Simulation summary

Compound & Space group & Functional & Result & lab value \\
\hline
LiRuO2 & C2/m & r2SCAN & E_f -1.43 eV per atom & - \\
K₂O₃Sn₂ & #155 & r2SCAN+rVV10 & ρ_calc 4.16 g/cm3; formation energy ΔE_cp relative to the most competing phases 8 meV per atom; cohesive energy E_c 4.10 eV per atom & K2O3Sn2 (rhombohedral, R-3m): density 3.98 g/cm³ \\